Calculated properties

At the HSE06 + SOC level, electron carriers in LiAg3O2 (Ibam) shows a Seebeck coefficient at 600 K (doping 1e+18 per cm³) of -592 μV/K, a Seebeck coefficient at 600 K (doping 1e+19 per cm³) of -394 μV/K, a Seebeck coefficient at 600 K (doping 1e+20 per cm³) of -203 μV/K and a Seebeck coefficient at 600 K (doping 1e+21 per cm³) of -67 μV/K. According to r²SCAN + SOC, Ba2ZrTaS6 (P21/c) (remark: The undoped crystal's own electrons and holes change the coefficient by 10 μV/K or more up to 10²¹ per cm³ at 300 K, up to 10²¹ at 600 K and up to 10²¹ at 900 K, and the second set's often at heavier doping and lower temperature too. Those values, of which some even have their sign reversed, hang on the overlap, and on giving electrons and holes the same relaxation time. r2SCAN can close a real gap. HSE06 gives these bands no gap) has a undoped conductivity over relaxation time (300 K) of 190 ×10¹⁸ per Ω m s, a undoped conductivity over relaxation time (600 K) of 190 ×10¹⁸ per Ω m s and a undoped conductivity over relaxation time (900 K) of 190 ×10¹⁸ per Ω m s. At the r2SCAN level, CdBeS2 (P-4m2) (at 300 K) shows a frequency below which heat is carried (50%) of 53 cm-1 and a frequency below which heat is carried (90%) of 188 cm-1. At the r2SCAN level, gamma''-NbNi3 (I4/mmm) (T = 300 K) (remark: metallic, and in good metals electrons carry most of the heat; the lattice part leaves out scattering by electrons, so may be too high) shows an electronic thermal conductivity by Wiedemann Franz at 300 K of 66 W/(m K), a lattice thermal conductivity (a) of 22 W/(m K), a lattice thermal conductivity (b) of 22 W/(m K) and a lattice thermal conductivity (c) of 21 W/(m K). At the HSE06 + SOC level, electron carriers in AuAsTe (Pca21) shows a Seebeck coefficient at 300 K (doping 1e+18 per cm³) of -418 μV/K, a Seebeck coefficient at 300 K (doping 1e+19 per cm³) of -226 μV/K, a Seebeck coefficient at 300 K (doping 1e+20 per cm³) of -78 μV/K and a Seebeck coefficient at 300 K (doping 1e+21 per cm³) of -43 μV/K. According to HSE06 + SOC, electron carriers in Ag2MgSnS4 (I-4) has a highest power factor over relaxation time (300 K) of 1.9 ×10¹⁰ W/(m K² s), a highest power factor over relaxation time (600 K) of 5.1 ×10¹⁰ W/(m K² s) and a highest power factor over relaxation time (900 K) of 9.0 ×10¹⁰ W/(m K² s). At the r²SCAN + SOC level, electron carriers in Sb2AsSe2 (C2/m) (remark: The undoped crystal's own electrons and holes change the coefficient by 10 μV/K or more up to 10¹⁸ per cm³ at 300 K, up to 10¹⁹ at 600 K and up to 10²⁰ at 900 K, and the second set's often at heavier doping and lower temperature too. Those values hang on the gap, and on giving electrons and holes the same relaxation time. r2SCAN usually makes a gap too narrow. HSE06 gives these bands a gap of 0.29 eV) shows a Seebeck coefficient at 600 K (doping 1e+18 per cm³) of -107 μV/K, a Seebeck coefficient at 600 K (doping 1e+19 per cm³) of -178 μV/K and a Seebeck coefficient at 600 K (doping 1e+20 per cm³) of -122 μV/K. According to r²SCAN + SOC, p-type carriers in Cu2MgSiTeSe3 (Cm) (remark: The undoped crystal's own electrons and holes change the coefficient by 10 μV/K or more up to 10¹⁸ per cm³ at 900 K, and the second set's often at heavier doping and lower temperature too. Those values hang on the gap, and on giving electrons and holes the same relaxation time. r2SCAN usually makes a gap too narrow. HSE06 gives these bands a gap of 1.70 eV) has a Seebeck coefficient at 900 K (doping 1e+18 per cm³) of 714 μV/K, a Seebeck coefficient at 900 K (doping 1e+19 per cm³) of 540 μV/K, a Seebeck coefficient at 900 K (doping 1e+20 per cm³) of 348 μV/K and a Seebeck coefficient at 900 K (doping 1e+21 per cm³) of 176 μV/K.